DFT results

We ran vdW-DF2 on monoclinic ordered SiS₀.₅Te₁.₅ [Cm, no. 8] and found that its hole mass (harmonic mean over directions) is 1.690 m_e and its highest zone-centre vibration of the computed cell is 464.5 cm⁻¹. When orthorhombic Lu₄PbBaO₈ [Amm2, no. 38] is calculated with r²SCAN+rVV10, the hole mass (harmonic mean over directions) is 2.118 m_e.